Calculated properties

## CCHCH₂CHCCHCH₂CO* → CCHCH₂CHCCCH₂CO* + H* on Ir(111)
harmonic transition-state theory on r2SCAN+rVV10//rev-vdW-DF2 results
remark: the same calculation in rev-vdW-DF2 missed its lab check on barriers
log10 of the forward rate constant in s⁻¹ at 200 °C: 7.5
log10 of the forward rate constant in s⁻¹ at 300 °C: 8.6
log10 of the forward rate constant in s⁻¹ at 400 °C: 9.4
log₁₀(k_−1/s⁻¹), reverse step, per site with θ = 1 for each reacting adsorbate, T = 300 °C: 6.6

## SiH₂N(CH₃)₂* decomposition to N(CH₃)₂* + SiH₂* on an Si-terminated IrSi(011) slab with axes labelled so that b < a < c
harmonic transition-state theory on r2SCAN+rVV10//rev-vdW-DF2 results
remark: the same calculation in rev-vdW-DF2 missed its lab check on barriers
log10 of the forward rate constant in s⁻¹ at 200 °C: 7.0
log10 of the forward rate constant in s⁻¹ at 300 °C: 8.2
log10 of the forward rate constant in s⁻¹ at 400 °C: 9.0
log₁₀(k_−1/s⁻¹), reverse step, per site with θ = 1 for each reacting adsorbate, T = 300 °C: 10.0

## step in which adsorbed CH₂CHCH and adsorbed O react to give adsorbed CHCHCH and adsorbed OH on Mo(110)
harmonic transition-state theory on r2SCAN+rVV10//rev-vdW-DF2 results
remark: the same calculation in rev-vdW-DF2 missed its lab check on barriers
common logarithm of the rate constant of the forward reaction in s⁻¹ per site, at 200 °C and unit coverages: -0.7
common logarithm of the rate constant of the forward reaction in s⁻¹ per site, at 300 °C and unit coverages: 1.7
common logarithm of the rate constant of the forward reaction in s⁻¹ per site, at 400 °C and unit coverages: 3.4
log₁₀(k_−1/s⁻¹), reverse step, per site with θ = 1 for each reacting adsorbate, T = 300 °C: 6.8

## CH₃N(CH₂)NH₂* → CH₃N(CH)NH₂* + H* on Ru(0001)
harmonic transition-state theory on r2SCAN+rVV10//rev-vdW-DF2 results
remark: the same calculation in rev-vdW-DF2 missed its lab check on barriers
log10 of the forward rate constant in s⁻¹ at 200 °C: 8.9
log10 of the forward rate constant in s⁻¹ at 300 °C: 9.7
log10 of the forward rate constant in s⁻¹ at 400 °C: 10.2
log₁₀(k_−1/s⁻¹), reverse step, per site with θ = 1 for each reacting adsorbate, T = 300 °C: 6.8

## SiF₂I* → SiFI* + F* on the Si-terminated (10-11) surface of hexagonal MoSi₂
harmonic transition-state theory on r2SCAN+rVV10//rev-vdW-DF2 results
remark: the same calculation in rev-vdW-DF2 missed its lab check on barriers
log10 of the forward rate constant in s⁻¹ at 200 °C: 9.4
log10 of the forward rate constant in s⁻¹ at 300 °C: 9.9
log10 of the forward rate constant in s⁻¹ at 400 °C: 10.2

## decomposition of surface-bound Rh(CH₂CHCH₂)₃ to surface-bound Rh(CH₂CHCH₂)₂(CH₂CHCH) and H on Rh(111) with 5.7 coadsorbed NH per nm², lateral cell area: 1.57 nm²
harmonic transition-state theory on r2SCAN+rVV10//rev-vdW-DF2 results
remark: the same calculation in rev-vdW-DF2 missed its lab check on clean surfaces' barriers; the barrier may be too low, as DFT didn't follow the whole path; DFT didn't follow the whole path; the slab's lower magnetic state isn't used; may be too fast, as any rise to the separated fragments isn't counted
log10 of the forward rate constant in s⁻¹ at 200 °C: 6.9
log10 of the forward rate constant in s⁻¹ at 300 °C: 7.8
log10 of the forward rate constant in s⁻¹ at 400 °C: 8.4

## dissociation of adsorbed CHC into adsorbed C2 and H on the Al/Rh-terminated RhAl(110) surface
harmonic transition-state theory on RPBE//rev-vdW-DF2 results
log10 of the forward rate constant in s⁻¹ at 200 °C: 0.8
log10 of the forward rate constant in s⁻¹ at 300 °C: 3.0
log10 of the forward rate constant in s⁻¹ at 400 °C: 4.6
log₁₀(k_−1/s⁻¹), reverse step, per site with θ = 1 for each reacting adsorbate, T = 300 °C: 4.4

## the reaction Sc(MeCp)* → Sc(cyclo[C(CH2)CHCHCHCH])* + H* on Al/Sc-terminated Al3Sc(111)
harmonic transition-state theory on RPBE//rev-vdW-DF2 results
remark: the barrier may be too low, as DFT didn't follow the whole path
log10 of the forward rate constant in s⁻¹ at 200 °C: 2.1
log10 of the forward rate constant in s⁻¹ at 300 °C: 4.0
log10 of the forward rate constant in s⁻¹ at 400 °C: 5.3
log₁₀(k_−1/s⁻¹), reverse step, per site with θ = 1 for each reacting adsorbate, T = 300 °C: 8.6

## the reaction Al(acac)Cl2* → AlCl2* + acac* on Al-terminated θ-CuAl2(001), acac: acetylacetonate
harmonic transition-state theory on rev-vdW-DF2 results
remark: this method missed its lab check on barriers; an adsorbate has partly split; DFT didn't follow the whole path
log10 of the forward rate constant in s⁻¹ at 200 °C: 2.7
log10 of the forward rate constant in s⁻¹ at 300 °C: 4.6
log10 of the forward rate constant in s⁻¹ at 400 °C: 5.9

## H atom transfer from adsorbed COOH to the Si-terminated TaSi₂(10-12) surface, leaving CO₂*
harmonic transition-state theory on optB88-vdW//rev-vdW-DF2 results
remark: the same calculation in rev-vdW-DF2 missed its lab check on barriers
log10 of the forward rate constant in s⁻¹ at 200 °C: 7.3
log10 of the forward rate constant in s⁻¹ at 300 °C: 8.3
log10 of the forward rate constant in s⁻¹ at 400 °C: 9.0

## O atom transfer from adsorbed MoOBr₂ to the Si-terminated Mo₃Si(110) surface, leaving MoBr₂*
harmonic transition-state theory on r2SCAN+rVV10//rev-vdW-DF2 results
remark: the same calculation in rev-vdW-DF2 missed its lab check on barriers
log10 of the forward rate constant in s⁻¹ at 200 °C: 6.5
log10 of the forward rate constant in s⁻¹ at 300 °C: 7.5
log10 of the forward rate constant in s⁻¹ at 400 °C: 8.2
log₁₀(k_−1/s⁻¹), reverse step, per site with θ = 1 for each reacting adsorbate, T = 300 °C: 9.1

## dissociation of adsorbed Ti(C₂H₄)F₃ into adsorbed TiF₃ and C₂H₄ on the Al-terminated Al₃Ti(110) surface
harmonic transition-state theory on optB88-vdW//rev-vdW-DF2 results
remark: the same calculation in rev-vdW-DF2 missed its lab check on barriers
log10 of the forward rate constant in s⁻¹ at 200 °C: 4.5
log10 of the forward rate constant in s⁻¹ at 300 °C: 6.1
log10 of the forward rate constant in s⁻¹ at 400 °C: 7.1
log₁₀(k_−1/s⁻¹), reverse step, per site with θ = 1 for each reacting adsorbate, T = 300 °C: 11.7

## reaction TiCpCl* → TiCl* + (Cp)* on Si-terminated C49-TiSi2(021) (axes a < c < b)
harmonic transition-state theory on rev-vdW-DF2 results
remark: this method missed its lab check on barriers; the surface itself rearranges; the barrier may be far too high, as the path may not begin at the reactant's lowest pose; DFT didn't follow the whole path
log10 of the forward rate constant in s⁻¹ at 200 °C: -1.0
log10 of the forward rate constant in s⁻¹ at 300 °C: 1.6
log10 of the forward rate constant in s⁻¹ at 400 °C: 3.4

## elementary step H* + Ru(CH₃CH(CH₂)CH₃)F₄* → CH₃CH(CH₃)CH₃* + RuF₄* on RuAl(100) (Al termination)
harmonic transition-state theory on RPBE//rev-vdW-DF2 results
remark: the saddle is only one stage's, and another may be higher; a much lower path may exist; DFT didn't follow the whole path
common logarithm of the rate constant of the forward reaction in s⁻¹ per site, at 200 °C and unit coverages: -2.2
common logarithm of the rate constant of the forward reaction in s⁻¹ per site, at 300 °C and unit coverages: 0.4
common logarithm of the rate constant of the forward reaction in s⁻¹ per site, at 400 °C and unit coverages: 2.3
log₁₀(k_−1/s⁻¹), reverse step, per site with θ = 1 for each reacting adsorbate, T = 300 °C: -3.9

## the reaction CHCCHCHC* → CCHCHC* + CH* on Co(0001)
harmonic transition-state theory on RPBE//rev-vdW-DF2 results
log10 of the forward rate constant in s⁻¹ at 200 °C: -0.7
log10 of the forward rate constant in s⁻¹ at 300 °C: 1.7
log10 of the forward rate constant in s⁻¹ at 400 °C: 3.4
log₁₀(k_−1/s⁻¹), reverse step, per site with θ = 1 for each reacting adsorbate, T = 300 °C: 6.9

## dissociation of adsorbed CH₃CCH₂ into adsorbed CH₂CCH₂ and H on the Al/Ir-terminated IrAl(110) surface
harmonic transition-state theory on RPBE//rev-vdW-DF2 results
log10 of the forward rate constant in s⁻¹ at 200 °C: 4.3
log10 of the forward rate constant in s⁻¹ at 300 °C: 5.8
log10 of the forward rate constant in s⁻¹ at 400 °C: 6.8
log₁₀(k_−1/s⁻¹), reverse step, per site with θ = 1 for each reacting adsorbate, T = 300 °C: 6.0

## reaction NH3* + Cl* → NH2* + HCl* on Ni/Si-terminated NiSi(010) (axes b < a < c)
harmonic transition-state theory on optB88-vdW//rev-vdW-DF2 results
remark: the same calculation in rev-vdW-DF2 missed its lab check on barriers; a lower minimum lies just before the saddle
common logarithm of the rate constant of the forward reaction in s⁻¹ per site, at 200 °C and unit coverages: 1.9
common logarithm of the rate constant of the forward reaction in s⁻¹ per site, at 300 °C and unit coverages: 4.2
common logarithm of the rate constant of the forward reaction in s⁻¹ per site, at 400 °C and unit coverages: 5.8

## the reaction SiIOC(CH3)(CHC(CH3)(O))* → SiOC(CH3)(CHC(CH3)(O))* + I* on Si-terminated NiSi2(111)
harmonic transition-state theory on optB88-vdW//rev-vdW-DF2 results
remark: the same calculation in rev-vdW-DF2 missed its lab check on barriers; close to its periodic image, so may depend on the cell's size
log10 of the forward rate constant in s⁻¹ at 200 °C: 9.8
log10 of the forward rate constant in s⁻¹ at 300 °C: 10.3
log10 of the forward rate constant in s⁻¹ at 400 °C: 10.6
log₁₀(k_−1/s⁻¹), reverse step, per site with θ = 1 for each reacting adsorbate, T = 300 °C: 9.3